DFT results

Q: What does GGA-PBEsol give for stannite Cu2ZnSnSe4 (at 4 GPa)?
A: The volume change is -5.198 %.

Task: estimate the rVV10 result for Ge2SbAlTe5 [P3m1] (at 3 GPa).
Answer: volume change -6.142 %

Task: estimate the GGA-PBEsol result for InAlGe [P6_3/mmc] (at 6 GPa).
Answer: volume change -14.72 %

Task: estimate the GGA-PBE result for LaPdInO4 [I4mm] (at 16 GPa).
Answer: volume change -9.730 %

Task: estimate the PBE+D3(BJ) result for VPt2Se4Te2 [P-3m1] (at 6 GPa).
Answer: volume change -7.245 %

Task: estimate the r²SCAN result for Al2BN3 [P3m1] (at 4 GPa).
Answer: volume change -1.611 %

Q: What does GGA-PBE give for high-temperature hexagonal CsCuCl3 [P63/mmc] (at 2 GPa)?
A: The volume change is -9.835 %.

Q: What does GGA-PBEsol give for Sb2PCl [P3m1] (at 1.5 GPa)?
A: The volume change is -3.131 %.

Q: What does GGA-PBEsol give for Nb4MoN5 [R-3m] (at 5 GPa)?
A: The volume change is -1.420 %.

Task: estimate the r²SCAN result for ZrNb3Al2C2 [P3m1] (at 3 GPa).
Answer: volume change -1.694 %

Task: estimate the GGA-PBE result for 24R-SiC [R3m] (at 16 GPa).
Answer: volume change -6.401 %

Task: estimate the GGA-PBE result for Li2MnV3O8 [R3m] (at 8 GPa).
Answer: volume change -5.287 %

Q: What does r²SCAN give for CoPd3Ni2Si3 [I-4m2] (at 3 GPa)?
A: The volume change is -1.672 %.

Q: What does GGA-PBE give for Au2PbSnO4 [P-3m1] (at 5 GPa)?
A: The volume change is -5.996 %.

Task: estimate the GGA-PBE result for Pb2TiSiO6 [P4/mmm] (at 2.5 GPa).
Answer: volume change -1.309 %

Task: estimate the GGA-PBEsol result for SnZnTe2 [R-3m] (at 4 GPa).
Answer: volume change -6.166 %

Task: estimate the GGA-PBE result for RuCo3Si8 [R-3m] (at 2.5 GPa).
Answer: volume change -1.367 %

Task: estimate the GGA-PBE result for Pb3SeTe2 [P-3m1] (at 3 GPa).
Answer: volume change -6.143 %

Q: What does GGA-PBEsol give for MgTiO3 [R-3c] (at 6 GPa)?
A: The volume change is -2.818 %.

Q: What does GGA-PBE give for KTaO2S [P4/mmm] (at 15 GPa)?
A: The volume change is -8.744 %.

Q: What does GGA-PBE give for LiScFe2O4 [P4/mmm] (at 2 GPa)?
A: The volume change is -2.009 %.

Task: estimate the PBE+D3(BJ) result for InGa3Se2S2 [P3m1] (at 2 GPa).
Answer: volume change -5.242 %

Task: estimate the GGA-PBE result for ordered AlAs0.75Sb0.25 [R3m] (at 4 GPa).
Answer: volume change -5.600 %

Task: estimate the GGA-PBEsol result for InLiO [P4/mmm] (at 10 GPa).
Answer: volume change -10.10 %